1. oxygen vacancy near the interface of (0001)-oriented GaN with Al$_{2}$O$_{3}$, amorphous Al$_{2}$O$_{3}$ on GaN(000$\bar{1}$) (N face), interface no. 2, 1.7 Å from the interface into the Al$_{2}$O$_{3}$, site with 3 Al nearest neighbours: HISS (remark: one site in one model; a metastable level in HSE06; a lower structure may be missing; the same calculation in HSE06 missed its lab check) (+2/+1) charge transition level above the VBM of GaN 3.06 eV
2. N vacancy near the SiO$_{2}$/polar-GaN interfaces, 1.3 Å into GaN from interface 1, Ga-polarity (0001) face of GaN touching SiO$_{2}$, 4 bonds to Ga: DFT-HSE06 (remark: one site in one model; a metastable level; the defect moves or rebonds away from this site; includes a wider rearrangement of the stack; not converged with the cell's size; this method missed its lab check) (+3/+2) charge transition level above the VBM of GaN 2.05 eV, (+3/+2) charge transition level below the CBM of GaN 1.16 eV, E(+3/+2) − E$_{V}$, with E$_{V}$ of amorphous SiO$_{2}$ 3.08 eV, E$_{c}$ − E(+3/+2), amorphous SiO$_{2}$ 4.39 eV, (+2/+1) charge transition level above the VBM of GaN 1.54 eV, (+2/+1) charge transition level below the CBM of GaN 1.67 eV
3. N vacancy near the Si$_{3}$N$_{4}$/polar-GaN interfaces, amorphous Si$_{3}$N$_{4}$ on GaN(000$\bar{1}$) (N face), interface no. 2, 4.0 Å from the interface into the Si$_{3}$N$_{4}$, site with 3 Si nearest neighbours: HISS (remark: one site in one model; a metastable level in HSE06; not converged with the cell's size; the same calculation in HSE06 missed its lab check) (+3/+2) charge transition level above the VBM of GaN 2.84 eV
4. a Ga vacancy near the interface of pseudomorphic Al0.5Ga0.5N on GaN(0001), 6.0 Å into the Al0.5Ga0.5N from interface 2, the N face, (000-1), of GaN against Al0.5Ga0.5N, at a site bonded to 4 N: DFT-r2SCAN (remark: one site in one model; the same calculation in HSE06 missed its lab check) (0/-1) charge transition level above the VBM of GaN 0.71 eV, (-1/-2) charge transition level above the VBM of GaN 1.13 eV
5. interstitial H near the interface of pseudomorphic Al0.25Ga0.75N on GaN(0001), 2.5 Å into the Al0.25Ga0.75N from interface 1, the Ga face, (0001), of GaN against Al0.25Ga0.75N, bonded to 1 Ga + 1 N at charge +1, bonded to 1 Al + 2 Ga at charge -1: DFT-r2SCAN (remark: one site in one model; a metastable level in HSE06; the same calculation in HSE06 missed its lab check) (0/-1) charge transition level above the VBM of GaN 1.44 eV
6. N dangling bond (backed by three Ga) with S in place of the N near the interface of Al2SiO5 on GaN(0001), 1.2 Å deep in GaN, interface 2, N-face (000$\bar{1}$) GaN/Al$_{2}$SiO$_{5}$: HISS (remark: one site in one model; the same calculation in HSE06 missed its lab check) (+1/0) charge transition level above the VBM of GaN 1.54 eV